Computed values

Task: estimate the DFT-HSE06 result for the silicon-carbon pair (Si$_{\mathrm{Al}}$–C$_{\mathrm{Al}}$) in sapphire (aluminum(III) oxide) (most stable geometry for each charge state) (remark: the supercell may bias an open shell's anisotropy; not checked against measurements).
Answer: lowest principal value of the elastic dipole (positive if it expands the crystal) (charge +1, Fermi level at the valence band top) -15.3 eV, middle principal value of the elastic dipole (positive if it expands the crystal) (charge +1, Fermi level at the valence band top) -15.3 eV and highest principal value of the elastic dipole (positive if it expands the crystal) (charge +1, Fermi level at the valence band top) 9.0 eV

Q: What does DFT-r2SCAN give for the magnesium-gallium pair (Mg$_{\mathrm{Si}}$–Ga$_{\mathrm{Si}}$) in 4H-carborundum [P6$_{3}$mc] (most stable geometry for each charge state) (remark: the pair may not be bound; not checked against measurements)?
A: The lowest principal value of the elastic dipole (positive if it expands the crystal) (charge -2, Fermi level at the valence band top) is 14.3 eV, the middle principal value of the elastic dipole (positive if it expands the crystal) (charge -2, Fermi level at the valence band top) is 18.0 eV and the highest principal value of the elastic dipole (positive if it expands the crystal) (charge -2, Fermi level at the valence band top) is 19.7 eV.

Task: estimate the DD-r2SCAN result for the vacancy-yttrium pair (V$_{\mathrm{O}}$–Y$_{\mathrm{Hf}}$) in monoclinic hafnium(IV) oxide [P2$_{1}$/c] (most stable geometry for each charge state) (remark: the supercell may bias an open shell's anisotropy; not checked against measurements).
Answer: lowest principal value of the elastic dipole (positive if it expands the crystal) (charge 0) 4.2 eV, middle principal value of the elastic dipole (positive if it expands the crystal) (charge 0) 5.0 eV and highest principal value of the elastic dipole (positive if it expands the crystal) (charge 0) 8.7 eV

Q: What does DD-r2SCAN give for the iron-zinc pair (Fe$_{\mathrm{i}}$–Zn$_{\mathrm{Si}}$) in Si (elemental silicon) (most stable geometry for each charge state)?
A: The lowest principal value of the elastic dipole (positive if it expands the crystal) (charge -1, Fermi level at the valence band top) is 2.1 eV, the middle principal value of the elastic dipole (positive if it expands the crystal) (charge -1, Fermi level at the valence band top) is 2.1 eV and the highest principal value of the elastic dipole (positive if it expands the crystal) (charge -1, Fermi level at the valence band top) is 4.2 eV.